DFT (r2SCAN) run on BeCrN2 (R3m) finished: atomic volume = 7.6 Å^3/atom
DFT (PBE) run on Nd3Tl5 (Cmcm) finished: atomic volume = 29.1 Å^3/atom
DFT (r2SCAN) run on LiAg2PS4 (I-42m) finished: atomic volume = 21.3 Å^3/atom
DFT (r2SCAN) run on LiYZr2O6 (Pca21) finished: atomic volume = 12.2 Å^3/atom